First-principles data

Q: What does r²SCAN give for the (010) facet of magnesium cadmium mercury telluride MgCdHgTe$_3$ (space group No. 44) (9.2 Å thick film)?
A: The mean distance to the nearest neighbour is 2.775 Å, the distance between the film's outermost nuclei is 7.456 Å and the shortest distance between two atoms is 2.739 Å.

Task: estimate the GGA-PBE result for the (001) surface of IrCoSi2 (space group P21) (9.2 Å film).
Answer: mean distance to the nearest neighbour 2.358 Å, distance between the film's outermost nuclei 7.560 Å and shortest distance between two atoms 2.301 Å

As measured, Te (P3121) has a work function of 4.73 eV (approximate, photoelectric threshold).
Q: What does r²SCAN give for the (001) facet of Te (space group No. 221) (16.0 Å thick film)?
A: The work function is 4.7 eV.

Task: estimate the LDA result for the (100) facet of Nb-Ni-Al compound NbNiAl$_2$ (space group No. 119) (7.6 Å thick film).
Answer: density of states within about 0.2 eV of the Fermi level 0.905 states/eV per atom

Task: estimate the LDA result for the (11-20) surface of InGaPAs (space group R3m) (4.0 Å film).
Answer: electron affinity 3.9 eV

Q: What does LDA give for the (110) facet of rock-salt LiCl (5.4 Å thick film)?
A: The surface energy is 0.5 J/m2.

Q: What does PW91 give for the strontium cadmium phosphide SrCd$_2$P$_2$ (space group No. 164) (remark: doubtful: it includes the strain energy of another functional's geometry)?
A: The formation energy is -0.7 eV/atom.

Q: What does GGA-PBE give for the (110) facet of Be-Fe-Ni compound BeFeNi$_2$ (space group No. 123) (7.2 Å thick film)?
A: The surface energy is 2.4 J/m2.

Q: What does r2SCAN+D3(BJ)-ATM give for Hf$_2$Sn$_2$Se$_7$S (space group No. 8) (remark: doubtful: it includes the strain energy of another functional's geometry)?
A: The formation energy is -1.0 eV/atom.

Task: estimate the PBEsol+D3(BJ) result for the bismuth arsenide Bi$_7$As (space group No. 160) (remark: doubtful: it includes the strain energy of another functional's geometry).
Answer: energy of mixing from Bi and As in the R-3m structure 30.76 meV/atom

Task: estimate the LDA result for the (110) facet of Ag-Cu-Al compound AgCuAl$_2$ (space group No. 47) (8.2 Å thick film).
Answer: work function 4.5 eV

Task: estimate the GGA-PBEsol result for a (010)-oriented film of Ba$_2$GeSi (around 8 Å in thickness, indices relative to the ordered structure's axes).
Answer: density of states within about 0.2 eV of the Fermi level 0.876 states/eV per atom